α-cristobalite SiO2(101) with 4.9 single silanols per nm², band of the Si-O stretch of O bonded to La and Si (the higher in wavenumber of 2 such; one mode per cell) at the reacting site before the step La-O-H* + HfCl4 → La-O-HfCl3* + HCl (earlier: LaCp3 binds at O-H and loses Cp as CpH, then H2O replaces the grafted group's Cp with OH, releasing CpH (twice)), 1.6 nm² cell
functional: PBEsol
remark: not checked against measurements; other bonds also changed, which the equation doesn't show
infrared intensity per cell for polarization perpendicular to the surface: 430 km/mol